According to DFT (PBEsol), SrCu3S3O (Pm) (remark: doubtful: the cell and its end members may not have kept one structure) has an energy of mixing from SrCu3O4 and SrCu3S4 in the Cmmm structure of 37.10 meV/atom.
At the HSE06 hybrid DFT level, YScAg2 (Fm-3m) shows a density of states within about 0.2 eV of the Fermi level of 0.539 states/eV per atom, a mean Fermi velocity of 6.048 10⁵ m/s, a shear modulus (Hill average) of 24.68 GPa, a Young's modulus (Hill average) of 66.63 GPa, an elastic constant C11 of 99.47 GPa and an elastic constant C12 of 61.15 GPa.
Experimentally, unstrained GaN (wurtzite, P63mc) has a band gap of 3.39 eV (298 K). According to TM, rock-salt GaN (Fm-3m) (+4.5% biaxial strain in the (110) plane) has a calculated band gap of 0.00 eV.
At the DFT (PBEsol) level, SmLa2O4Br (P4/mmm) shows a net magnetic moment of 0.62 μB/atom.
According to rMS-RPBEl, MoVTe4 (P-6m2) has a largest spin moment on one atom of 1.126 μB.
According to r2SCAN meta-GGA, FeSi-type RuSi (P213) (-2% biaxial strain in the (111) plane) has a volume of 12.7 Å³/atom.
At the optPBE-vdW level, ordered VS0.5Te1.5 (P-3m1) shows a density of states within about 0.4 eV of the Fermi level of 0.600 states/eV per atom, a spin polarisation near the Fermi level of -5.47 % and a largest spin moment on one atom of 0.962 μB.
According to PET-OMat-S (machine-learned potential), Hf2VIn (P4/mmm) has a lowest optical phonon at the zone centre (negative if imaginary) of 88.91 cm⁻¹.